Simulation summary

According to DFT (PBEsol), orthorhombic MnFe₂In₃ (Cmmm) has a magnetic moment of 1.27 μB/atom. At the r2SCAN-L level, tetragonal UPdAs₂ (P4/nmm) shows a magnetic moment of 0.37 μB/atom. According to DFT (PBEsol), tetragonal Mn₂V₃Pt₂Ni₃ (P4/mmm) (remark: doubtful: a reported test of magnetic order or of stability may not show what is said of it) has a magnetic moment of 0.72 μB/atom. At the HSE06 hybrid DFT level, Rh7Co (I4/mmm) shows a magnetic moment of 0.00 μB/atom. At the BEEF-vdW level, orthorhombic Ir₂Ni₁₂CuAg (Cmmm) shows a magnetic moment of 0.53 μB/atom. According to r2SCAN meta-GGA, hexagonal CrS (P6₃/mmc) (remark: not the ground state) has a magnetic moment of 1.99 μB/atom. According to HSE06 hybrid DFT, hexagonal RbErS₂ (P6₃/mmc) (constrained to the CsErS₂ lattice) has a magnetic moment of 0.75 μB/atom. According to r2SCAN meta-GGA, cubic MnIrCoSn (F4̄3m) ([110] axis strained uniaxially by +1%) has a magnetic moment of 1.27 μB/atom. At the HSE06 hybrid DFT level, tetragonal Ba₂FePbN₆ (P4/mmm) shows a magnetic moment of 0.34 μB/atom. At the DFT-LDA level, VIrCoNi (Pmmm) shows a magnetic moment of 0.16 μB/atom. At the HSE06 hybrid DFT level, Mg7MnO8 (P4/mmm) (-0.5% uniaxial strain along [110]) shows a magnetic moment of 0.31 μB/atom. According to rev-vdW-DF2, monoclinic Mn₂Fe₅Pd₃ (P2/m) (remark: doubtful) has a magnetic moment of 0.91 μB/atom. At the HSE06 hybrid DFT level, Ni5Co2Sn (I4/mmm) shows a magnetic moment of 0.89 μB/atom. At the DFT (PBEsol) level, tetragonal NaFe₂Sb₂ (I4/mmm) ([100] axis strained uniaxially by -0.8%) shows a magnetic moment of 0.82 μB/atom. According to PBEsol+U, triclinic MnGeF₆ (P1̄) has a magnetic moment of 0.00 μB/atom. According to HISS, NpAsS (P4/nmm) (+1.5% biaxial strain in the (001) plane) (remark: doubtful: the k-mesh, or the interpolation on it, may be too coarse) has a magnetic moment of 1.24 μB/atom. According to SCAN, cubic Ru₂CoSi (F4̄3m) has a magnetic moment of 1.00 μB/atom. According to optB88-vdW, rhombohedral BiFeO₃ (R3m) has a magnetic moment of 0.88 μB/atom. Measurements on BiFeO3 (perovskite) find a saturation moment per atom of 0.01 μB (in a saturating field, 5 K, weak ferromagnetism of canted antiferromagnet, epitaxial film, SQUID magnetometry). At the OFR2 level, Mn2N (P-31m) shows a magnetic moment of 1.45 μB/atom. According to SCAN, rhombohedral FeNiMn₂O₆ (R3) (remark: not the ground state) has a magnetic moment of 1.20 μB/atom. According to r2SCAN meta-GGA, tetragonal FeCo₂Ni (I4/mmm) (constrained to the FePt₂Ni lattice) has a magnetic moment of 1.91 μB/atom. At the DFT (PBEsol) level, rhombohedral SmAg₂Zn (R3̄m) shows a magnetic moment of 1.50 μB/atom. According to DFT (PBEsol), tetragonal Co₄CuAg (P4/mmm) has a magnetic moment of 1.04 μB/atom. According to r2SCAN meta-GGA, K2MnGeF6 (R-3) (+1% biaxial strain in the (0001) plane) has a magnetic moment of 0.50 μB/atom.